First-principles data

formula; case; theory; remark; result
bare Cu(111); "reaction [C6H6N]* + Ru(dmpd)2 → dmpd* + [C6H6N]Ru(dmpd) (Ru(dmpd)2 = bis(2,4-dimethylpentadienyl)ruthenium) at a full inhibitor layer of aniline (bound by aniline → C6H6N* + ½ H2; 5.4 per nm²), 1.48 nm² cell, gas at 10 Pa"; transition-state theory on r2SCAN+rVV10; "not checked against measurements; a surface atom is drawn up, over an unknown barrier; an inhibitor lifts off the surface, over an unknown barrier; from a constrained structure, not a true saddle; with estimated vibrations"; "log10 of the frequency factor for reaction of the adsorbed molecule in s⁻¹ at 250 °C 14.4; base-10 logarithm of the unimolecular rate constant from the adsorbed state in s⁻¹ at 250 °C -20.8"
amorphous SiO2 film surface with an areal OH density of 4.1/nm²; "TiI4 adsorbed on a full inhibitor layer of (dimethylamino)trimethylsilane (bound by SiMe3(NMe2) + H* → SiC3H9* + C2H7N; 2.8 per nm²), less one molecule per cell,, A = 1.45 nm² per cell"; optB88-vdW//r2SCAN+rVV10; "not checked against measurements; one patch of a glass that a learned potential made; the slab has a lower form"; molecular ΔE_ads (negative for binding) -0.77 eV
bare Ru(0001); "reaction C4H11OSi* → CH2* + C3H9OSi* at a full inhibitor layer of methoxytrimethylsilane (bound by SiMe3(OMe) → SiC4H11O* + ½ H2; 2.5 per nm²), 1.57 nm² cell"; optB88-vdW//r2SCAN+rVV10; "r2SCAN+rVV10 missed its lab check on layers' densities and losses; an unconfirmed saddle; some of the layer's molecules broke further as it was packed"; reaction barrier 0.23 eV
bare TiN(100) surface; "reaction RuCpEt(CO)2 → Ru(C5H5)Et(CO)* + CO* (RuCpEt(CO)2 = dicarbonyl(cyclopentadienyl)(ethyl)ruthenium) at a full inhibitor layer of acetylacetone (enol) (bound by Hacac → C5H7O2* + ½ H2; 3.4 per nm²), less one molecule per cell,, A = 1.78 nm² per cell"; optB88-vdW//r2SCAN+rVV10; "not checked against measurements; an unconfirmed saddle; its electronic state is in doubt"; transition-state energy relative to the adsorbed state 2.01 eV